Computed values

| crystal | space group | theory | energy of formation [eV per atom] |
|---|---|---|---|
| C21H12OS2 | P2/c | r2SCAN+rVV10 | 0.04 |
| Y6GaSe4 | Cmcm | r2SCAN+rVV10 | -1.65 |